Calculated properties

1. α-Al2O3 (space group R-3c), La on Al's site next to a vacancy of O, net spin 1 μB at charge +1 and 0 μB at charge 0: DFT (r2SCAN) (remark: such barriers missed their lab check, and real ones can be far lower) classical capture barrier from the configuration-coordinate curves (electron capture at charge +1) 0.63 eV, Marcus capture barrier (electron capture at charge +1) 0.54 eV, classical capture barrier from the configuration-coordinate curves (hole capture at charge 0) 1.27 eV, Marcus capture barrier (hole capture at charge 0) 1.23 eV
2. hafnium silicate (space group I4$_{1}$/amd, No. 141), Sn$_{Hf}$ center, total spin moment of 1 μB in the +1 charge state and 0 μB in the 0 charge state: hybrid DFT (HSE06) (remark: from an extrapolated curve; such barriers missed their lab check, and real ones can be far lower) classical capture barrier from the configuration-coordinate curves (hole capture at charge 0) 0.29 eV, Marcus capture barrier (hole capture at charge 0) 0.31 eV
3. beta-gallium oxide, Zn$_{Ga}$–H$_{i}$ pair, Ga site, CN = 4 (O), d$_{avg}$ = 1.84 Å, M = 1 μB (q = +1), 0 μB (q = 0): hybrid DFT (HSE06) (remark: the host also self-traps holes; from an extrapolated curve; such barriers missed their lab check, and real ones can be far lower) classical capture barrier from the configuration-coordinate curves (hole capture at charge 0) 0.03 eV, Marcus capture barrier (hole capture at charge 0) 0.05 eV
4. diamond cubic silicon, As$_{Si}$–Ni$_{i}$ pair, total spin moment of 0 μB in the +1 charge state and 1 μB in the 0 charge state: DFT (r2SCAN) (remark: the pair isn't bound at some charges; depends on the cell's size; from an extrapolated curve; such barriers missed their lab check, and real ones can be far lower) classical capture barrier from the configuration-coordinate curves (electron capture at charge +1) 0.02 eV
5. wurtzite gallium nitride, Ca$_{Ga}$–Mn$_{Ga}$ pair, total spin moment of 4 μB in the -1 charge state and 5 μB in the -2 charge state: hybrid DFT (HSE06) (remark: the pair isn't bound at some charges; such barriers missed their lab check, and real ones can be far lower) classical capture barrier from the configuration-coordinate curves (electron capture at charge -1) 0.00 eV, Marcus capture barrier (electron capture at charge -1) 0.00 eV, Marcus capture barrier (hole capture at charge -2) 0.99 eV
6. monoclinic zirconia (space group P2$_{1}$/c, No. 14), C$_{i}$ center, net magnetization 1 μB (q = +3), 0 μB (q = +2), metastable geometry for q = +2: hybrid DFT (HSE06) (remark: one charge is never the lowest (negative U); such barriers missed their lab check, and real ones can be far lower) classical capture barrier from the configuration-coordinate curves (electron capture at charge +3) 0.24 eV, Marcus capture barrier (electron capture at charge +3) 0.13 eV
7. wurtzite ZnO (space group P63mc), Te on O's site, net spin 0 μB at charge +4 and 1 μB at charge +3, in a metastable form at charge +3: DFT (r2SCAN) (remark: the same atoms are lower as another defect; one charge is never the lowest (negative U); an unsure charge correction; one vibration describes it poorly; one charge would lose its carrier to a band; from an extrapolated curve; such barriers missed their lab check, and real ones can be far lower) classical capture barrier from the configuration-coordinate curves (electron capture at charge +4) 0.31 eV, Marcus capture barrier (electron capture at charge +4) 0.07 eV, Marcus capture barrier (hole capture at charge +3) 0.69 eV
8. anatase (titanium dioxide), N$_{O}$ center, total spin moment of 0 μB in the +7 charge state and 1 μB in the +6 charge state: DFT (r2SCAN) (remark: it has rearranged away from the named sites; the same atoms are lower as another defect; one charge is never the lowest (negative U); an unsure charge correction; the carrier changes its orbital on the way; from an extrapolated curve; such barriers missed their lab check, and real ones can be far lower) classical capture barrier from the configuration-coordinate curves (electron capture at charge +7) 0.02 eV, Marcus capture barrier (electron capture at charge +7) 0.01 eV
9. InGaZnO4 (space group P2/m), N on O's site next to Zn on Ga's site, with its cations ordered, on the O site with 2 Ga + 2 Zn neighbours at a mean 1.99 Å, net spin 2 μB at charge +2 and 1 μB at charge +1, in a metastable form at charge +2: DD-r2SCAN (remark: one charge is never the lowest (negative U); from an extrapolated curve; such barriers missed their lab check, and real ones can be far lower) classical capture barrier from the configuration-coordinate curves (hole capture at charge +1) 0.04 eV
10. 4H-silicon carbide (space group P6$_{3}$mc, No. 186), Mg$_{Si}$–P$_{C}$ pair, on the quasi-cubic site of C and the quasi-cubic site of Si, net spin 1 μB at charge 0 and 0 μB at charge -1: hybrid DFT (HSE06) (remark: such barriers missed their lab check, and real ones can be far lower) classical capture barrier from the configuration-coordinate curves (electron capture at charge 0) 1.99 eV, Marcus capture barrier (electron capture at charge 0) 2.34 eV, Marcus capture barrier (hole capture at charge -1) 0.15 eV
11. baddeleyite-type hafnium oxide, W$_{Hf}$–V$_{O}$ pair, O site, CN = 3 (Hf), d$_{avg}$ = 2.08 Å, M = 2 μB (q = -2), 1 μB (q = -3): DFT (r2SCAN) (remark: the spin is unsure; such barriers missed their lab check, and real ones can be far lower) classical capture barrier from the configuration-coordinate curves (electron capture at charge -2) 0.03 eV, Marcus capture barrier (electron capture at charge -2) 0.03 eV
12. bixbyite indium oxide (space group Ia$\bar{3}$, No. 206), Na$_{In}$ center, In site, CN = 6 (O), d$_{avg}$ = 2.18 Å, M = 1 μB (q = -1), 0 μB (q = -2): DFT (r2SCAN) (remark: one charge is never the lowest (negative U); the host also self-traps holes; from an extrapolated curve; such barriers missed their lab check, and real ones can be far lower) classical capture barrier from the configuration-coordinate curves (hole capture at charge -2) 0.07 eV, Marcus capture barrier (hole capture at charge -2) 0.05 eV
13. wurtzite aluminum nitride (space group P6$_{3}$mc, No. 186), Ga$_{Al}$–V$_{Al}$ pair, total spin moment of 2 μB in the +1 charge state and 3 μB in the 0 charge state: DFT (r2SCAN) (remark: may be a broken-symmetry spin state; such barriers missed their lab check, and real ones can be far lower) classical capture barrier from the configuration-coordinate curves (hole capture at charge 0) 0.00 eV, Marcus capture barrier (hole capture at charge 0) 0.00 eV
14. rutile SnO2 (space group P42/mnm), Rh on Sn's site, net spin 2 μB at charge +1 and 1 μB at charge 0: DD-r2SCAN (remark: such barriers missed their lab check, and real ones can be far lower) classical capture barrier from the configuration-coordinate curves (electron capture at charge +1) 1.37 eV, Marcus capture barrier (electron capture at charge +1) 1.44 eV, classical capture barrier from the configuration-coordinate curves (hole capture at charge 0) 0.19 eV, Marcus capture barrier (hole capture at charge 0) 0.17 eV
15. CuAu-I ordered InGaAs$_{2}$, Fe$_{Ga}$ center, total spin moment of 5 μB in the 0 charge state and 4 μB in the -1 charge state: DFT (r2SCAN) (remark: one charge would lose its carrier to a band; such barriers missed their lab check, and real ones can be far lower) classical capture barrier from the configuration-coordinate curves (electron capture at charge 0) 0.10 eV, Marcus capture barrier (electron capture at charge 0) 0.10 eV, classical capture barrier from the configuration-coordinate curves (hole capture at charge -1) 0.44 eV, Marcus capture barrier (hole capture at charge -1) 0.40 eV
16. hexagonal lanthanum oxide, Sb$_{La}$ center, net magnetization 1 μB (q = -1), 0 μB (q = -2), metastable geometry for q = -2: DFT (r2SCAN) (remark: one charge is never the lowest (negative U); such barriers missed their lab check, and real ones can be far lower) classical capture barrier from the configuration-coordinate curves (electron capture at charge -1) 0.00 eV, Marcus capture barrier (electron capture at charge -1) 0.00 eV
17. alpha-quartz silica, Mg$_{Si}$–V$_{O}$ pair, net magnetization 0 μB (q = 0), 1 μB (q = -1), metastable geometry for q = 0: hybrid DFT (HSE06) (remark: it has rearranged away from the named sites; the carrier changes its orbital on the way; one vibration describes it poorly; from an extrapolated curve; such barriers missed their lab check, and real ones can be far lower) classical capture barrier from the configuration-coordinate curves (electron capture at charge 0) 0.04 eV
18. germanium-I, W$_{Ge}$ center, total spin moment of 2 μB in the 0 charge state and 1 μB in the -1 charge state: DD-r2SCAN (remark: the spin is unsure; such barriers missed their lab check, and real ones can be far lower) classical capture barrier from the configuration-coordinate curves (electron capture at charge 0) 0.01 eV, Marcus capture barrier (electron capture at charge 0) 0.01 eV, classical capture barrier from the configuration-coordinate curves (hole capture at charge -1) 2.19 eV, Marcus capture barrier (hole capture at charge -1) 1.72 eV
19. HfZrO4 (space group Pc), La on Zr's site, net spin 1 μB at charge 0 and 0 μB at charge -1: hybrid DFT (HSE06) (remark: the same atoms are lower as another defect; such barriers missed their lab check, and real ones can be far lower) classical capture barrier from the configuration-coordinate curves (electron capture at charge 0) 1.35 eV
20. α-SnO (space group P4/nmm), vacancy of O, net spin 0 μB at charge +2 and 1 μB at charge +1: DFT (r2SCAN) (remark: one charge is never the lowest (negative U); the carrier changes its orbital on the way; such barriers missed their lab check, and real ones can be far lower) classical capture barrier from the configuration-coordinate curves (electron capture at charge +2) 0.05 eV, classical capture barrier from the configuration-coordinate curves (hole capture at charge +1) 0.11 eV
21. zinc-blende gallium arsenide (space group F$\bar{4}$3m, No. 216), Be$_{Ga}$–V$_{As}$ pair, m = 1 μB (q = +1) and 0 μB (q = 0), metastable geometry for q = +1 and 0: DFT (r2SCAN) (remark: one charge is never the lowest (negative U); one vibration describes it poorly; one charge would lose its carrier to a band; such barriers missed their lab check, and real ones can be far lower) classical capture barrier from the configuration-coordinate curves (electron capture at charge +1) 0.17 eV
22. beta-silicon nitride (space group P6$_{3}$/m, No. 176), O$_{N}$–V$_{N}$ pair, N sites: CN = 3 to Si, d$_{avg}$ = 1.73 Å, and CN = 3 to Si, d$_{avg}$ = 1.74 Å, M = 0 μB (q = -2), 1 μB (q = -3): hybrid DFT (HSE06) (remark: such barriers missed their lab check, and real ones can be far lower) classical capture barrier from the configuration-coordinate curves (electron capture at charge -2) 0.03 eV, Marcus capture barrier (electron capture at charge -2) 0.03 eV
23. diamond (carbon), Se$_{C}$ center, net magnetization 0 μB (q = 0), 1 μB (q = -1), metastable geometry for q = 0: DFT (r2SCAN) (remark: one charge would lose its carrier to a band; such barriers missed their lab check, and real ones can be far lower) classical capture barrier from the configuration-coordinate curves (electron capture at charge 0) 0.24 eV
24. tetragonal SrTiO3 (space group I4/mcm), Os on Ti's site, net spin 0 μB at charge +4 and 1 μB at charge +3: HISS (remark: an unsure charge correction; depends on the cell's size; may include a distortion of the host itself; from an extrapolated curve; such barriers missed their lab check, and real ones can be far lower) classical capture barrier from the configuration-coordinate curves (electron capture at charge +4) 1.66 eV
25. sphalerite zinc selenide, Se$_{i}$ center, total spin moment of 1 μB in the +1 charge state and 0 μB in the 0 charge state: HISS (remark: such barriers missed their lab check, and real ones can be far lower) classical capture barrier from the configuration-coordinate curves (electron capture at charge +1) 2.08 eV, Marcus capture barrier (electron capture at charge +1) 2.43 eV, Marcus capture barrier (hole capture at charge 0) 0.01 eV
26. zinc-blende gallium phosphide (space group F$\bar{4}$3m, No. 216), Os$_{Ga}$ center, total spin moment of 0 μB in the +1 charge state and 1 μB in the 0 charge state: HISS (remark: from an extrapolated curve; such barriers missed their lab check, and real ones can be far lower) classical capture barrier from the configuration-coordinate curves (electron capture at charge +1) 1.75 eV